First-principles data

| compound | case | theory | remark | result |
|---|---|---|---|---|
| a free-standing (011) film of 8 cation layers cut from monoclinic (P21/c) HfO2 | with 2 × (O replaced by 2 F) on each face per 37 Å² cell | r2SCAN+rVV10 | not checked against measurements | percentage change from bulk in the separation of cation layers 1 and 2 (labelled from the surface inwards, mean of upper and lower faces) 2.8 %; percentage change from bulk in the separation of cation layers 2 and 3 (labelled from the surface inwards, mean of upper and lower faces) -1.1 %; percentage change from bulk in the separation of cation layers 3 and 4 (labelled from the surface inwards, mean of upper and lower faces) 2.0 %; percentage change from bulk in the separation of cation layers 4 and 5 (labelled from the surface inwards, mean of upper and lower faces) -0.4 % |
| isolated slab with 8 metal-atom layers built from bulk ferroelectric Pca21 Hf0.5Zr0.5O2 in the (011) orientation | polar axis c, Hf and Zr in alternate planes, with 1 H2O taken up on each face and 1 × (H⁺ taken off on the positive face and H⁺ added on the negative face) per 37 Å² cell | r2SCAN+rVV10 | not checked against measurements | deviation of the cation interplanar spacing d_1,2 from its bulk value (planes indexed from the surface with positive polarization charge) -22.0 %; deviation of the cation interplanar spacing d_2,3 from its bulk value (planes indexed from the surface with positive polarization charge) 10.3 %; deviation of the cation interplanar spacing d_3,4 from its bulk value (planes indexed from the surface with positive polarization charge) -3.0 %; deviation of the cation interplanar spacing d_4,5 from its bulk value (planes indexed from the surface with positive polarization charge) 2.3 %; deviation of the cation interplanar spacing d_5,6 from its bulk value (planes indexed from the surface with positive polarization charge) -1.9 %; deviation of the cation interplanar spacing d_6,7 from its bulk value (planes indexed from the surface with positive polarization charge) 3.4 % |
| slab model of the tetragonal ZrO2 (100) surface (P42/nmc, free-standing, 5 cation layers) | indexed on a 3.6 × 3.6 × 5.2 Å cell, bare | r2SCAN+rVV10 | this method missed its lab check | percentage change from bulk in the separation of cation layers 1 and 2 (labelled from the surface inwards, mean of upper and lower faces) -24.2 %; percentage change from bulk in the separation of cation layers 2 and 3 (labelled from the surface inwards, mean of upper and lower faces) 11.7 % |
| free-standing α-Al2O3(10-10) slab (corundum, R-3c) with 12 cation layers | indexed on a 4.8 × 4.8 × 13.0 Å cell, with 3 × (O replaced by 2 F) on each face per 62 Å² cell | r2SCAN+rVV10 | not checked against measurements | percentage change from bulk in the separation of cation layers 1 and 2 (labelled from the surface inwards, mean of upper and lower faces) -0.2 %; percentage change from bulk in the separation of cation layers 2 and 3 (labelled from the surface inwards, mean of upper and lower faces) 1.7 %; percentage change from bulk in the separation of cation layers 3 and 4 (labelled from the surface inwards, mean of upper and lower faces) -1.1 %; percentage change from bulk in the separation of cation layers 4 and 5 (labelled from the surface inwards, mean of upper and lower faces) 0.4 %; percentage change from bulk in the separation of cation layers 5 and 6 (labelled from the surface inwards, mean of upper and lower faces) -0.2 %; percentage change from bulk in the separation of cation layers 6 and 7 (labelled from the surface inwards, mean of upper and lower faces) 0.2 % |